DFT-PBEsol gives Zn2STe (space group I-42d) a heat of formation of -0.58 eV atom⁻¹. DFT-PBEsol gives Zn8SeTe7 (space group Pmm2) (shear strain of +3.6% between the [100] and [001] directions) (remark: doubtful) an imaginary part of the refractive index at 193 nm of 2.482. DFT-PBEsol gives CdSiAsN (space group I212121) a heat of formation of -0.21 eV atom⁻¹. BEEF-vdW gives LiYbSe2 (space group R-3m) (using the LiYbS2 cell parameters) a C13 of 52.04 GPa, a C33 of 124.5 GPa, a C44 of 44.13 GPa, a Poisson's ratio νH in the Hill approximation of 0.266, a longitudinal sound speed in the polycrystalline material of 4.420 km/s and a polycrystalline transverse sound velocity of 2.496 km/s. DFT (LDA) predicts that caesium silver antimony chloride double perovskite (space group Fm-3m) has a calculated lowest direct bandgap of 2.205 eV. HSE06+D3 predicts that Zr2TiS3Se3 (space group R3) has a calculated bandgap of 0.96 eV. DFT-PBEsol gives GaAl4N5 (space group I-4) (uniaxially strained by +3% along [110]) an εs of 9.0. DFT-r2SCAN predicts that V5Pd (space group P4/mmm) (under biaxial strain of +0.8% in the (001) plane) has a cell length a of 3.025 Å, a unit cell dimension c of 8.956 Å, a calculated density of 7.316 g/cm^3, an average distance from each atom to its closest neighbor of 2.571 Å, a shortest V–X distance (X in the first shell) of 2.532 Å and a longest V bond length in the first coordination shell of 3.025 Å. SevenNet-0 (machine-learned potential) gives Cs2TiCl2Br4 (space group I4/mmm) a C44 of 3.56 GPa, a Poisson's ratio νH in the Hill approximation of 0.363, a longitudinal sound speed in the polycrystalline material of 1.887 km/s, a polycrystalline transverse sound velocity of 0.874 km/s and a Debye temperature from elastic wave velocities of 88.44 K. DFT-HSE06 gives MoNi2Ga (space group P4/mmm) a density of states within about 0.2 eV of the Fermi energy of 0.525 states/eV per atom and an avg. Fermi velocity vF of 5.958 10⁵ m/s. DFT-r2SCAN gives CaRuO4 (space group I41/amd) (under biaxial strain of -1% in the (001) plane) a magnetization M of 0.00 Bohr magnetons per atom. HSEsol gives Ba2BiBr (space group R-3m) a calculated bandgap of 1.26 eV. DFT-r2SCAN predicts that RuSn2 (space group I4/mcm) (uniaxially strained by -1.6% along [100]) has a density of states within about 0.2 eV of the Fermi energy of 0.569 states/eV per atom, a ΔE vs. the undeformed cell of 2.909 meV per atom and a uniaxial stress (+ tensile, − compressive) of -2.933 GPa. TM gives Ni12In2AlGa (space group I4/mmm) a magnetization M of 0.20 Bohr magnetons per atom. DFT-PBEsol gives LiLa2AgO2Te2 (space group P-4m2) an atomic volume of 21.1 A^3/atom. DFT-PBEsol gives ScBiSe3 (space group P-1) a heat of formation of -1.00 eV atom⁻¹.